Calculated properties

Compound; Symmetry; Functional; Remark; Elastic constant C44 [GPa]; Poisson's ratio (Hill average); Longitudinal speed of sound in a polycrystal [km/s]; Transverse speed of sound in a polycrystal [km/s]; Elastic Debye temperature [K]
Mo3N2; No. 166; SevenNet-0 (machine-learned potential); -; 66.76; 0.378; 7.075; 3.139; 468.6
BeNa2SiSe4; No. 82; PET-OMat-S (machine-learned potential); doubtful: the cell is unstable against strain in DFT; 22.39; 0.342; 3.786; 1.856; 214.5